CuGaSeS (I2_12_12_1) by r2SCAN → index of refraction for a-polarized light 2.894, refractive index for light polarized along the b axis 2.885, refractive index for light polarized along the c axis 2.890
Zn2(BO3)(OH) (P2_1) by r2SCAN → refractive index n for polarisation along θ = 50° from z, φ = 180° from x 1.574, refractive index for light polarized along the b axis 1.682, refractive index n for polarisation along θ = 40° from z, φ = 0° from x 1.687
BaBi2SnS6 (R3) by r2SCAN → ordinary refractive index 3.073, refractive index for light polarized along the c axis 3.064
ZnIn2TiO6 (R3) by r2SCAN → ordinary refractive index 2.236, refractive index for light polarized along the c axis 2.119
InSe3 (P1) by r2SCAN and r2SCAN+rVV10 → refractive index n for polarisation along θ = 63° from z, φ = 119° from x 2.730, refractive index n for polarisation along θ = 82° from z, φ = −147° from x 2.889, refractive index n for polarisation along θ = 28° from z, φ = −42° from x 3.132
Ca3(BH4)3(BO3) (Cmc2_1) by r2SCAN → index of refraction for a-polarized light 1.698, refractive index for light polarized along the b axis 1.680, refractive index for light polarized along the c axis 1.690
AgInGeSe4 (I-4) by r2SCAN → ordinary refractive index 2.808, refractive index for light polarized along the c axis 2.804
Ca(AsF6)2 (P-4m2) by r2SCAN and r2SCAN+rVV10 → ordinary refractive index 1.392, refractive index for light polarized along the c axis 1.389
InAsO3 (R3m) by r2SCAN → ordinary refractive index 1.897, refractive index for light polarized along the c axis 1.846
Na3NpO4(OH)2 (Fdd2) by r2SCAN → index of refraction for a-polarized light 1.663, refractive index for light polarized along the b axis 1.714, refractive index for light polarized along the c axis 1.706
GaAl2Sb3 (Cc) by r2SCAN → refractive index for light polarized along the b axis 3.383, refractive index n for polarisation along θ = 58° from z, φ = 180° from x 3.383, refractive index n for polarisation along θ = 32° from z, φ = 0° from x 3.388
ordered MoTe1.5Se0.5 (P3m1) by r2SCAN → ordinary refractive index 4.299, refractive index for light polarized along the c axis 2.884
La2AgCuO2S2 (P-4m2) by r2SCAN → ordinary refractive index 2.568, refractive index for light polarized along the c axis 2.442
Mg2TeS (R3m) by r2SCAN and r2SCAN+rVV10 → ordinary refractive index 2.129, refractive index for light polarized along the c axis 2.108
Ca2MgBiSb (Cmc2_1) by r2SCAN and r2SCAN+rVV10 → index of refraction for a-polarized light 3.213, refractive index for light polarized along the b axis 3.241, refractive index for light polarized along the c axis 3.182
ordered Hg0.25Zn0.75S (Pmn2_1) by r2SCAN → index of refraction for a-polarized light 2.450, refractive index for light polarized along the b axis 2.433, refractive index for light polarized along the c axis 2.473
La3AuGeS7 (P63) by r2SCAN → ordinary refractive index 2.649, refractive index for light polarized along the c axis 2.630
InSbSe3 (Cmc2_1) by r2SCAN → index of refraction for a-polarized light 3.724, refractive index for light polarized along the b axis 3.048, refractive index for light polarized along the c axis 3.509
ordered ZnTe0.8S0.2 (Imm2) by r2SCAN and r2SCAN+rVV10 → index of refraction for a-polarized light 2.735, refractive index for light polarized along the b axis 2.742, refractive index for light polarized along the c axis 2.726
C3H5NO2SZn (P2_12_12_1) by r2SCAN and r2SCAN+rVV10 → index of refraction for a-polarized light 1.785, refractive index for light polarized along the b axis 1.765, refractive index for light polarized along the c axis 1.809
Ba2MgZrS5 (Cmc2_1) by r2SCAN and r2SCAN+rVV10 → index of refraction for a-polarized light 2.469, refractive index for light polarized along the b axis 2.404, refractive index for light polarized along the c axis 2.234
SrHfSi3O9 (P-6c2) by r2SCAN → ordinary refractive index 1.663, refractive index for light polarized along the c axis 1.677
SrSe3 (P-42_1m) by r2SCAN and r2SCAN+rVV10 → ordinary refractive index 2.838, refractive index for light polarized along the c axis 2.816
La6ZnGe2S14 (P3) by r2SCAN → ordinary refractive index 2.553, refractive index for light polarized along the c axis 2.562
MgAl2Se4 (I-42m) by r2SCAN → ordinary refractive index 2.262, refractive index for light polarized along the c axis 2.189
beta-SeO2 (Pmc21) by r2SCAN and r2SCAN+rVV10 → index of refraction for a-polarized light 2.161, refractive index for light polarized along the b axis 1.968, refractive index for light polarized along the c axis 1.846 [experimental value: SeO2 (P42/mbc): refractive index = 1.76 (at 589 nm, in the basal plane), refractive index = 1.76 (at 589 nm)]
ZnO (P6_3mc) by r2SCAN → ordinary refractive index 2.113, refractive index for light polarized along the c axis 2.116 [experimental value: ZnO (wurtzite, P63mc): refractive index = 2.02 (single crystal, at 589 nm, in the basal plane, 298 K), refractive index = 2.01 (single crystal, at 600 nm, along c)]
Rb2TeSe2 (Cmc21) by r2SCAN → index of refraction for a-polarized light 2.894, refractive index for light polarized along the b axis 1.908, refractive index for light polarized along the c axis 2.679
Ag2MgGeO4 (I-4) by r2SCAN → ordinary refractive index 2.048, refractive index for light polarized along the c axis 2.000
ordered AlAs0.5P0.5 (P-4m2) by r2SCAN → ordinary refractive index 2.783, refractive index for light polarized along the c axis 2.786
Ga2SiTe (I-42d) by r2SCAN and r2SCAN+rVV10 → ordinary refractive index 3.506, refractive index for light polarized along the c axis 3.468
NH4AgMoS4 (I-4) by r2SCAN → ordinary refractive index 2.274, refractive index for light polarized along the c axis 2.542